Computed values

Formula  Symmetry  System  Method  Remark  Result
Mo-Ir-Al compound MoIr3Al2  P4/mmm  (110) slab, film thickness 6.1 Å  PBEsol  -  density of states within about 0.2 eV of the Fermi level 0.734 states/eV per atom
Hf-Zr-Fe compound HfZr2Fe9  R-3m  -  PBEsol  -  energy of formation -0.24 eV per atom
molybdenum carbide Mo2C  -  (11-20)-oriented film, ≈10 Å thick, Mo → Ti substitution at the outermost Mo sites  PBEsol  -  net moment 0.01 μB per atom
Cr3Si4  I4/mmm  (110) surface, 4.3 Å film  r2SCAN  -  work function 4.51 eV
Fe5CoRh2  I4/mmm  -  TM  doubtful: it includes the strain energy of another functional's geometry  energy of formation -0.05 eV per atom
magnesium zinc selenide MgZn4Se5  I-4  (100) slab, film thickness 9.0 Å  HSEsol  -  ionization potential 6.34 eV
V-Co-Ga compound VCo2Ga3  P4/mmm  -  PBEsol  -  calculated band gap 0.00 eV
zirconium ruthenium carbide ZrRu3C  Pm-3m  Zr-site Ti, 1-in-8 replacement  HSE12s  -  density of states within about 0.4 eV of the Fermi level 0.207 states/eV per atom
Mn-Pd-Ni compound MnPd9Ni2  P4/mmm  neutral antisite Mn on the Pd sublattice (site 1 of 4), 48-atom cell, μi = μi(pure element)  PBEsol  -  defect formation energy 0.20 eV
calcium gallium antimonide Ca4GaSb  P4/mmm  -  HSE06  -  density of states within about 0.4 eV of the Fermi level 0.271 states/eV per atom
GaAl3As4  I-42m  Hg substituting for Al (site 1 of 2), 1 in 12  r2SCAN  -  substitution energy 2.22 eV
PbHf2C MAX phase (11-20) surface  -  film thickness 5.0 Å  r2SCAN+rVV10+SOC  doubtful: it includes the strain energy of another functional's geometry  surface energy 2.21 J/m²
Pt-Pd-Cu compound PtPd2Cu  Cmcm  -  PET-OMAD-S (machine-learned potential)  without LO-TO splitting  top optical phonon 224 cm⁻¹
Ti-Sn compound Ti2Sn  P63/mmc  -  HISS  -  density of states within about 0.4 eV of the Fermi level 0.387 states/eV per atom
MoTa3S6Se2  Imm2  neutral Se interstitial, 24 atoms per supercell  r2SCAN+D3(BJ)  -  density of states within about 0.4 eV of the Fermi level 0.318 states/eV per atom
Na4UO5  I4/m  Nb substituting for U, 1 in 4  r2SCAN  doubtful  substitution energy 4.94 eV
Ba2PdSn3  Fmmm  neutral Pd vacancy, 24-atom cell  r2SCAN  -  density of states within about 0.4 eV of the Fermi level 0.552 states/eV per atom
C15b Ni5Hf  -  -  PET-OMat-S (machine-learned potential)  -  shear modulus (Hill average) 90.35 GPa; Young's modulus (Hill average) 234.4 GPa; elastic constant C11 297.1 GPa; elastic constant C12 140.4 GPa; elastic constant C44 99.38 GPa; Poisson's ratio (Hill average) 0.297
Sb2Se2Te  R-3m  Sb-site Au, 1-in-26 replacement  rVV10  -  calculated widest gap near the Fermi level 0.271 eV; calculated gap between filled and empty levels 0.000 eV
delafossite CoPdO2  R-3m  Pd-site Sb, 1-in-7 replacement  BLYP  -  density of states within about 0.4 eV of the Fermi level 0.311 states/eV per atom
Sc-Ag-Ga compound Sc2AgGa  P4/mmm  -  r2SCAN  -  energy of formation -0.49 eV per atom
sodium palladium thallium fluoride NaPdTl2F6  I4/mmm  -  HSE12s  -  density of states within about 0.4 eV of the Fermi level 0.274 states/eV per atom
calcium platinum hydride CaPtH4  -  (001)-oriented film, thickness ≈ 10 Å, indices referred to the ordered cell, Br substituted for the outermost H  TM  -  work function 3.35 eV
RbVN2  Fd-3m  -  HSE06  doubtful  calculated widest gap near the Fermi level 1.319 eV; calculated gap between filled and empty levels 1.319 eV